DFT results

Q: What does DFT (r2SCAN) give for the recoil ejection of Ge from the surface of bare p(2×2)-reconstructed Si₀.₅Ge₀.₅(100) surface with buckled dimers (kick 25° from the outward normal at a random open azimuth to the Ge atom, which has 2 Ge-Ge and 1 Ge-Si bonds to the surface and is outermost, 1.22 nm² cell at 0 K) (remark: Bader's method divides the host's own bonds unreliably)?
A: The Bader charge of the kicked Ge (before the kick) is 0.06 e, the mean Bader charge of the Ge bonded to it (before the kick) is -0.21 e and the mean Bader charge of the Si bonded to it (before the kick) is 0.03 e.